PBEsol ΔSCF on r2SCAN+rVV10 geometries gives a surface Hf atom (bonded to 7 O; 1.6 Å below the adsorbate-free surface's top heavy atom) beside intact adsorbed GeCl4 on hydroxylated monoclinic HfO₂ (-111) facet with 2.3 terminal OH and 2.3 μ-OH groups per nm² (adsorbate coverage of 0.76 per nm²) (remark: its lab check passed, but had no case like this; its calibration, in a metal, may not carry over; at best metastable, as a reacted form is lower; less sure for a transition metal in a compound) a Hf 4f7/2 binding energy (referenced to the vacuum level of the adsorbate-free surface, calibrated to one measured line) of 21.20 eV.